DFT results

wurtzite AlN (P63mc), H on N's site, charge -1, 1 unpaired electron, H relaxed off the site, like an interstitial beside a vacancy / DFT (r2SCAN) / interatomic distance from H to each of its 2 nearest N among the neighbours of H and of its original site 2.34 Å / H–N bond-stretching force constant k (2 closest N among the neighbours of H and of its original site) 2.7 eV/Å² / distance r(H–Al) to the 4th nearest Al (counting atoms neighbouring H or its site before relaxation) 2.42 Å / radial force constant for the 4th shortest H–Al contact (counting Al atoms neighbouring H or its unrelaxed site) -1.1 eV/Å² / d(H–N) for the 3rd closest N neighboring H or its starting site 2.44 Å / H–N stretching force constant for the 3rd nearest N among the neighbors of H and of its initial site 2.7 eV/Å²